First-principles data

With r²SCAN+rVV10, we obtain for the reaction O(surface) + Cl2(g) → 2 Cl(surface) + 1/2 O2(g) on initially clean α-MoO₃(010) slab in which 1.5 oxygen atoms per nm² have each been exchanged for 2 Cl (1.29 nm^2 surface supercell) (remark: not checked against measurements; a rebuilt layer, which a real surface needn't reach; the slab may be too thin) a mean energy of reaction for building up this coverage from zero of 0.84 eV. With PBE0-D3(BJ)//ωB97X-D3(BJ), we obtain for the gas-phase protolysis Ta(CH3O)2(CH3)Cl2 + CH3OH → Ta(CH3O)3Cl2 + CH4 (remark: the same calculation in ωB97M-V missed its lab check on transition metals' reaction enthalpies) a reaction enthalpy ΔHr (298 K) of -146.3 kJ/mol.